Simulation summary

According to rVV10, CH7F5N6O2S in P-1 (remark: doubtful) has a directionally averaged hole effective mass (harmonic mean) of 7.604 m_0.
According to r2SCAN, C$_4$H$_{12}$CuN$_2$O$_4$ in P2$_1$/c, #14 (remark: doubtful) has a directionally averaged hole effective mass (harmonic mean) of 5.053 m_0.
According to BEEF-vdW, Ag$_2$CuO$_4$P in P1, #1 (uniaxial strain ε = -0.8% along [001]) has a directionally averaged hole effective mass (harmonic mean) of 2.656 m_0.
According to HSE06+D3(BJ), C$_3$H$_3$N$_7$S$_3$ in P$\bar{1}$, #2 (remark: doubtful) has a directionally averaged hole effective mass (harmonic mean) of 4.630 m_0.